Relaxed structures from a DFT study of the reaction O-H* + SiMeCl3 → O-SiMeCl2* + HCl (first ligand exchange) on hydroxylated α-Al2O3(0001), with 15.3 bridging OH per nm²

They can include metastable forms, forms that only their symmetry keeps from distorting, and reference structures, such as a clean host or a free molecule. Many lattices were held, and may come from another functional. Learned potentials proposed many of the starting structures, and made any amorphous part.

A slab (49 Al, 1 C, 2 Cl, 23 H, 84 O and 1 Si atoms), relaxed in r2SCAN+rVV10 with the first 35 atoms held:
160
Lattice="12.5758 0 0 -6.2879 10.891 0 0 0 25" pbc="T T F"
Al 0.001 0 6
Al 8.085 1.556 6
Al 3.594 3.112 6
Al -0.897 4.668 6
Al 7.187 6.224 6
Al 2.696 7.78 6
Al -1.796 9.335 6
O 11.002 0.59 6.137
O 1.299 1.069 6.137
O 3.871 1.453 6.137
O 6.511 2.146 6.137
O 9.383 2.625 6.137
O -0.621 3.009 6.137
O 2.019 3.702 6.137
O 4.892 4.181 6.137
O 7.464 4.565 6.137
O -2.472 5.258 6.137
O 0.401 5.737 6.137
O 2.972 6.121 6.137
O 5.612 6.814 6.137
O -4.091 7.293 6.137
O -1.519 7.677 6.137
O 1.121 8.369 6.137
O 3.994 8.848 6.137
O 6.565 9.233 6.137
O -3.37 9.925 6.137
O -0.498 10.404 6.137
O 2.074 10.788 6.137
Al 5.39 1.038 7.002
Al 0.899 2.594 7.002
Al 8.984 4.149 7.002
Al 4.492 5.705 7.002
Al 0.001 7.261 7.002
Al -4.49 8.817 7.002
Al 3.594 10.373 7.002
Al 2.696 0.518 7.277
Al 10.779 2.075 7.278
Al 6.29 3.631 7.278
Al 1.797 5.19 7.28
Al -2.693 6.742 7.279
Al 5.39 8.298 7.28
Al 0.899 9.855 7.278
O 4.275 0.069 8.278
O 6.787 0.561 8.275
O 9.599 0.932 8.276
O -0.214 1.623 8.277
O 2.296 2.115 8.276
O 5.106 2.487 8.277
O 7.871 3.177 8.279
O 10.384 3.67 8.275
O 0.617 4.047 8.281
O 3.375 4.738 8.283
O 5.89 5.224 8.271
O 8.703 5.598 8.276
O -1.11 6.289 8.281
O 1.4 6.785 8.28
O 4.204 7.151 8.285
O 6.973 7.845 8.275
O -3.093 8.34 8.272
O -0.28 8.712 8.278
O 2.476 9.403 8.279
O 4.991 9.894 8.273
O -4.775 10.268 8.276
Al 3.595 3.112 9.142
Al 7.189 6.218 9.146
Al -1.794 9.334 9.148
Al 6.287 10.889 9.145
Al 8.087 1.555 9.153
Al -0.897 4.667 9.152
Al 2.692 7.785 9.161
Al 5.391 1.038 9.607
Al 0.897 2.593 9.601
Al 8.987 4.148 9.608
Al 4.488 5.709 9.61
Al 0 7.269 9.611
Al -4.491 8.813 9.602
Al 3.588 10.372 9.607
O 5.81 6.695 10.445
O -1.529 7.903 10.449
O 3.807 8.739 10.449
O 6.562 9.453 10.449
O 8.358 0.125 10.457
O 11.187 0.476 10.459
O 1.106 0.965 10.466
O 3.864 1.679 10.466
O 6.696 2.035 10.464
O 9.202 2.52 10.466
O -0.617 3.228 10.457
O 2.209 3.586 10.459
O 4.714 4.073 10.452
O 7.469 4.786 10.457
O -2.274 5.14 10.463
O 0.231 5.653 10.485
O 2.951 6.348 10.487
O 8.304 7.184 10.456
O 1.309 8.25 10.483
O -3.189 9.815 10.456
O -0.689 10.302 10.456
Al 2.687 0.516 11.368
Al 10.787 2.073 11.385
Al 6.3 3.628 11.386
Al 1.82 5.186 11.383
Al -2.691 6.738 11.378
Al 5.399 8.286 11.373
Al 0.899 9.858 11.389
Al 8.067 1.573 11.725
Al 3.597 3.136 11.697
Al -0.893 4.684 11.72
Al 7.172 6.239 11.712
Al 2.691 7.814 11.746
Al -1.824 9.367 11.715
Al 6.25 10.873 11.711
O 4.254 7.319 12.495
O -0.281 8.885 12.525
O -4.765 10.449 12.544
O 4.045 0.01 12.611
O 6.931 0.447 12.597
H 4.81 0.614 12.644
O 9.614 1.108 12.561
O -0.431 1.496 12.638
H 0.415 1.962 12.645
O 2.394 2.059 12.612
O 5.111 2.652 12.566
O 7.664 3.098 12.622
O -2.001 3.552 12.614
O 0.665 4.334 12.57
O 3.188 4.651 12.593
O 6.039 5.11 12.593
H 3.939 5.27 12.637
O 8.714 5.761 12.557
O -1.313 6.219 12.607
H -0.612 6.892 12.59
O 6.777 7.761 12.608
O -2.942 8.227 12.601
H 7.539 8.365 12.631
O 2.282 9.343 12.608
O 5.127 9.759 12.585
H 3.034 9.96 12.641
H 8.41 3.721 12.65
O 1.643 6.73 12.834
H 1.084 3.517 12.857
H 7.269 0.148 13.447
H 2.779 1.754 13.441
H -1.612 3.273 13.448
H 6.398 4.85 13.445
H 4.434 7.368 13.436
H -2.559 7.958 13.441
H 5.441 9.465 13.444
H 9.771 1.341 13.477
H 5.273 2.917 13.472
H 8.879 6.019 13.465
H -0.091 9.003 13.461
H -4.57 10.588 13.47
Si 1.605 6.541 14.431
H -0.27 5.046 14.902
H 1.283 4.186 15.058
C 0.76 5.123 15.252
Cl 3.488 6.605 15.342
Cl 0.678 8.195 15.345
H 0.767 5.321 16.328

A slab (49 Al, 1 C, 2 Cl, 23 H, 84 O and 1 Si atoms), relaxed in r2SCAN+rVV10 with the first 35 atoms held:
160
Lattice="12.5758 0 0 -6.2879 10.891 0 0 0 25" pbc="T T F"
Al 0.001 0 6
Al 8.085 1.556 6
Al 3.594 3.112 6
Al -0.897 4.668 6
Al 7.187 6.224 6
Al 2.696 7.78 6
Al -1.796 9.335 6
O 11.002 0.59 6.137
O 1.299 1.069 6.137
O 3.871 1.453 6.137
O 6.511 2.146 6.137
O 9.383 2.625 6.137
O -0.621 3.009 6.137
O 2.019 3.702 6.137
O 4.892 4.181 6.137
O 7.464 4.565 6.137
O -2.472 5.258 6.137
O 0.401 5.737 6.137
O 2.972 6.121 6.137
O 5.612 6.814 6.137
O -4.091 7.293 6.137
O -1.519 7.677 6.137
O 1.121 8.369 6.137
O 3.994 8.848 6.137
O 6.565 9.233 6.137
O -3.37 9.925 6.137
O -0.498 10.404 6.137
O 2.074 10.788 6.137
Al 5.39 1.038 7.002
Al 0.899 2.594 7.002
Al 8.984 4.149 7.002
Al 4.492 5.705 7.002
Al 0.001 7.261 7.002
Al -4.49 8.817 7.002
Al 3.594 10.373 7.002
Al 2.695 0.519 7.281
Al 10.78 2.073 7.279
Al 6.29 3.63 7.278
Al 1.798 5.187 7.279
Al -2.695 6.743 7.275
Al 5.39 8.3 7.28
Al 0.9 9.855 7.276
O 4.277 0.07 8.278
O 6.788 0.559 8.274
O 9.6 0.931 8.276
O -0.214 1.623 8.278
O 2.296 2.123 8.29
O 5.11 2.492 8.283
O 7.871 3.177 8.276
O 10.381 3.67 8.272
O 0.622 4.043 8.285
O 3.378 4.728 8.288
O 5.885 5.221 8.281
O 8.699 5.598 8.271
O -1.116 6.291 8.271
O 1.4 6.78 8.275
O 4.204 7.149 8.282
O 6.97 7.845 8.276
O -3.093 8.339 8.272
O -0.283 8.712 8.274
O 2.48 9.402 8.273
O 4.992 9.894 8.275
O -4.773 10.268 8.276
Al 8.089 1.551 9.149
Al -0.901 4.667 9.14
Al 7.187 6.221 9.143
Al -1.796 9.336 9.146
Al 0.002 0 9.155
Al 3.602 3.108 9.161
Al 2.693 7.784 9.15
Al 5.393 1.038 9.609
Al 0.899 2.594 9.617
Al 8.979 4.145 9.602
Al 4.487 5.703 9.612
Al -0.002 7.269 9.596
Al -4.494 8.82 9.604
Al 3.594 10.37 9.607
O 0.19 5.631 10.437
O 8.308 7.185 10.447
O 1.315 8.251 10.448
O 3.807 8.732 10.448
O 8.363 0.119 10.456
O 11.189 0.475 10.462
O 1.112 0.963 10.462
O 3.865 1.679 10.453
O 6.704 2.035 10.456
O 9.199 2.517 10.46
O -0.626 3.232 10.455
O 2.214 3.612 10.52
O 4.687 4.083 10.504
O 7.465 4.789 10.451
O -2.294 5.143 10.455
O 2.963 6.307 10.481
O 5.801 6.699 10.459
O -1.517 7.901 10.453
O 6.565 9.458 10.455
O -3.181 9.811 10.456
O -0.677 10.296 10.46
Al 2.696 0.508 11.382
Al 10.782 2.064 11.383
Al 6.301 3.636 11.382
Al 1.731 5.2 11.356
Al -2.69 6.743 11.374
Al 5.398 8.301 11.394
Al 0.915 9.839 11.378
Al 12.554 0.009 11.731
Al 8.065 1.573 11.716
Al 3.587 3.113 11.746
Al -0.945 4.679 11.705
Al 7.191 6.256 11.701
Al 2.713 7.783 11.722
Al -1.809 9.351 11.71
O 5.151 2.642 12.525
O 0.604 4.229 12.548
O 1.562 6.647 12.534
O 6.948 0.433 12.609
H 4.831 0.584 12.628
O 9.604 1.098 12.56
O -0.425 1.539 12.621
O 2.442 1.973 12.581
H 0.334 2.149 12.644
O 7.664 3.101 12.621
O 10.525 3.549 12.604
O 6.049 5.134 12.579
O 8.718 5.764 12.555
O -1.32 6.21 12.607
H 4.5 6.428 12.595
H -0.581 6.844 12.602
O 4.248 7.364 12.584
O 6.791 7.771 12.601
O -2.936 8.22 12.593
H 7.537 8.396 12.626
O -0.269 8.868 12.562
O 2.279 9.301 12.611
O 5.12 9.773 12.579
O -4.763 10.423 12.555
O -2.214 10.865 12.616
H 8.427 3.706 12.651
H 3.044 9.903 12.652
O 3.22 4.538 12.91
H 7.364 0.141 13.426
H 5.4 2.609 13.448
H -1.654 3.267 13.433
H 6.436 4.844 13.41
H -2.551 7.94 13.429
H 5.377 9.416 13.433
H 9.78 1.34 13.47
H 2.761 1.713 13.451
H 0.69 4.515 13.463
H 8.877 6.038 13.459
H 1.575 6.552 13.489
H -0.119 9.161 13.462
H -4.589 10.637 13.472
Si 3.414 4.639 14.49
H 4.838 6.646 14.723
H 5.676 5.178 15.283
C 4.717 5.7 15.254
Cl 3.688 2.77 15.39
Cl 1.623 5.291 15.391
H 4.421 5.892 16.289
